First-principles data

| Crystal | Space group | Case | Method | Remark | Result |
|---|---|---|---|---|---|
| Mg2RuGa3 | R-3m, No. 166 | neutral gallium-on-ruthenium antisite defect (GaRu), 24-atom simulation cell | optB88-vdW | - | N(E) within ~0.4 eV of E_F 0.367 states/eV per atom |
| CaPtAl4 | P2_1/m, No. 11 | - | BLYP | - | N(E) within ~0.4 eV of E_F 0.326 states/eV per atom |
| Pt3RhAl4 | Im-3m, No. 229 | - | HSE06 | - | N(E) within ~0.4 eV of E_F 0.357 states/eV per atom |
| TiSn2PtS8 | P2/m, No. 10 | neutral platinum self-interstitial (Pt(i)), 24-atom simulation cell | LDA | doubtful: it relaxed to a cell whose proportions differ from the given one's by over 8% | N(E) within ~0.4 eV of E_F 0.197 states/eV per atom |
| CaGe2P2 | R-3m, No. 166 | - | HSEsol | - | N(E) within ~0.4 eV of E_F 0.081 states/eV per atom |
| V5As3 | C2/c, No. 15 | phosphorus atom occupying an arsenic lattice site (P(As)) (next to 2 As and 8 V), sublattice concentration 1/12 | HSE06 | - | N(E) within ~0.4 eV of E_F 0.425 states/eV per atom |
| Ba2SrRuO6 | I4/m, No. 87 | phosphorus atom occupying an oxygen lattice site (PO) (6-fold site), sublattice concentration 1/24 | r²SCAN | not the ground state | N(E) within ~0.4 eV of E_F 0.289 states/eV per atom; spin polarisation near the Fermi level 91.35 %; total spin magnetic moment of the cell 7 Bohr magnetons; maximum atom-resolved spin moment 1.257 Bohr magnetons |
| Ni6SnSe2 | Cm, No. 8 | bismuth atom occupying a tin lattice site (BiSn), sublattice concentration 1/4 | HISS | - | N(E) within ~0.4 eV of E_F 0.379 states/eV per atom |
| T′-La2CuO4 | I4/mmm | P substituting for O (4-fold site), 1 in 20 | EV93 | - | N(E) within ~0.4 eV of E_F 0.090 states/eV per atom |
| BaMg6Sn2 | P4/mmm, No. 123 | aluminum atom occupying a magnesium lattice site (AlMg) (14-fold site), sublattice concentration 1/24 | r²SCAN | - | N(E) within ~0.4 eV of E_F 0.319 states/eV per atom |
| CaMg2Au3 | P4/mmm | - | TPSS | - | N(E) within ~0.4 eV of E_F 0.370 states/eV per atom |
| ordered LaAl2Sn0.5Si1.5 | Amm2, No. 38 | - | HSE12s+SOC | - | N(E) within ~0.4 eV of E_F 0.457 states/eV per atom; alloy formation enthalpy from the I4/mmm parent compounds LaAl2Si2 and LaAl2Sn2 21.00 meV per atom |
| Ta6Zn7 | R-3m, No. 166 | - | MVS | - | N(E) within ~0.4 eV of E_F 0.436 states/eV per atom |
| ErPd3S4 | Pm-3n, No. 223 | - | MGGAC | - | N(E) within ~0.4 eV of E_F 0.700 states/eV per atom; spin polarisation near the Fermi level -69.61 %; maximum atom-resolved spin moment 2.665 Bohr magnetons |
| TaBSe | R-3m, No. 166 | - | HSE06+D3(BJ) | - | N(E) within ~0.4 eV of E_F 0.155 states/eV per atom |
| Ag5Cu3 | C2/m, No. 12 | cobalt atom occupying a copper lattice site (CoCu) (12-fold site), sublattice concentration 1/9 | r²SCAN | doubtful | N(E) within ~0.4 eV of E_F 0.273 states/eV per atom; spin polarisation near the Fermi level -6.74 % |